Calculated properties

A Cd-on-C substitution in 3C-silicon carbide in F-43m, cubic was studied in DFT (r2SCAN) (remark: this charge state isn't settled), where its Bader charge of the Cd atom (defect charge +2) equals -0.08 e, its Bader charge of the Cd atom (defect charge +1) equals -0.64 e and its Bader charge of the Cd atom (defect charge 0) equals -0.68 e.
Within PBE0-D4//rev-vdW-DF2, solid Ga2(C10H22N2O2)(iPr)4 (C10H22N2O2 has SMILES CC(C)(C)N([O-])CCN([O-])C(C)(C)C) (molecular crystal, space group P21/c, 4 formula units per primitive cell) (remark: the same calculation in rev-vdW-DF2 missed its lab check on differences between like compounds) is found to have a static sublimation energy (no vibrations) of 120.1 kJ/mol, a sublimation enthalpy at 298 K (estimated as the static energy minus 2RT) of 115.1 kJ/mol and a D4 dispersion part of the static sublimation energy of 138.3 kJ/mol.
Within PBE0-D4//rev-vdW-DF2, solid Hf(C8H14NO2)2(OiPr)2 (C8H14NO2 has SMILES CCN(CC)C(=O)C=C(C)[O-]) (molecular crystal, space group P21/c, Z = 4 in the primitive cell, hypothetical structure based on the Zr analogue) (remark: the same calculation in rev-vdW-DF2 missed its lab check on differences between like compounds) is found to have a static sublimation energy (no vibrations) of 149.3 kJ/mol, a sublimation enthalpy at 298 K (estimated as the static energy minus 2RT) of 144.3 kJ/mol and a D4 dispersion part of the static sublimation energy of 155.7 kJ/mol.
Within DD-RSH-CAM, P on S's site in 3R-MoS2 in R3m (on the 3a site with 3 Mo neighbours at a mean 2.40 Å) (remark: this method missed its lab check) is found to have a highest stable charge of 0.00 e and a lowest stable charge of -1 e.